DFT results

Task: estimate the r2SCAN result for rhombohedral Ta₃V₈Al in R3m, rhombohedral.
Answer: permittivity at 633 nm (ε1) 3.3 and permittivity at 633 nm (ε2) 31

Task: estimate the r2SCAN result for trigonal Ni₂Cu in P3̄m1, trigonal.
Answer: permittivity at 633 nm (ε1) -13 and permittivity at 633 nm (ε2) 19

Q: What does r2SCAN give for tetragonal Zr₂Pt₉In in P4/mmm, tetragonal?
A: The permittivity at 633 nm (ε1) is 11 and the permittivity at 633 nm (ε2) is 39.

Task: estimate the r2SCAN result for monoclinic CaLaY₂S₄ in P2/m, monoclinic.
Answer: permittivity at 633 nm (ε1) -3.0 and permittivity at 633 nm (ε2) 2.0

Task: estimate the r2SCAN result for V3Sn in Pm-3n.
Answer: permittivity at 633 nm (ε1) 9.0 and permittivity at 633 nm (ε2) 25

Q: What does r²SCAN+rVV10 give for monoclinic Bi₃S₄ in C2/m, monoclinic?
A: The permittivity at 633 nm (ε1) is 13 and the permittivity at 633 nm (ε2) is 7.4.

Task: estimate the r2SCAN result for tetragonal HfNb₃Mo₂ in P4/mmm, tetragonal.
Answer: permittivity at 633 nm (ε1) -4.9 and permittivity at 633 nm (ε2) 33

Task: estimate the r2SCAN result for tetragonal La₂Rh₃InGe₄ in P4̄m2, tetragonal.
Answer: permittivity at 633 nm (ε1) 1.2 and permittivity at 633 nm (ε2) 12

Q: What does r2SCAN give for orthorhombic LaRh₃GaB in Cmcm, orthorhombic?
A: The permittivity at 633 nm (ε1) is 1.6 and the permittivity at 633 nm (ε2) is 20.

Q: What does r2SCAN give for monoclinic Mg₈Rh₂In in C2/m, monoclinic?
A: The permittivity at 633 nm (ε1) is -16 and the permittivity at 633 nm (ε2) is 19.

Q: What does r²SCAN+U give for BaSrFe2O6 in P4/mmm?
A: The permittivity at 633 nm (ε1) is 3.7 and the permittivity at 633 nm (ε2) is 5.3.

Task: estimate the r2SCAN result for monoclinic Ba₂Mg₃Pt₂ in C2/m, monoclinic.
Answer: permittivity at 633 nm (ε1) -6.1 and permittivity at 633 nm (ε2) 13

Task: estimate the r2SCAN result for tetragonal IrAgZn₂ in P4/mmm, tetragonal.
Answer: permittivity at 633 nm (ε1) 0.52 and permittivity at 633 nm (ε2) 16

Q: What does r2SCAN give for tetragonal Ba₂CuZn₃Sn₄ in P4̄m2, tetragonal?
A: The permittivity at 633 nm (ε1) is 4.2 and the permittivity at 633 nm (ε2) is 19.

Task: estimate the r2SCAN result for orthorhombic ZrNb₃B₄ in Pmm2, orthorhombic.
Answer: permittivity at 633 nm (ε1) 3.2 and permittivity at 633 nm (ε2) 19

Q: What does r2SCAN give for Y2CoRhAl4 in Amm2?
A: The permittivity at 633 nm (ε1) is -0.97 and the permittivity at 633 nm (ε2) is 17.